Compound; Symmetry; System; Method; Remark; Result
In3Se4; R-3m; Ta_In (6-fold site), 16.7% Ta; HSE06+D3(BJ); -; density of states within about 0.4 eV of the Fermi level 0.347 states/eV per atom
RuW2Ta2; I4/mmm; neutral V_Ru, 25-atom cell, from the pure elements; HSE06 hybrid DFT; doubtful: it includes the strain energy of another functional's geometry; formation energy 2.53 eV
Hg3SSe2; Cc; (010) surface, 6.4 Å film; HSEsol; -; calculated smallest direct gap 1.374 eV
ZrIn3; -; (100) film, about 11 Å thick, with Pb for the outermost In; vdW-DF3-opt1; -; density of states within about 0.2 eV of the Fermi level 0.529 states/eV per atom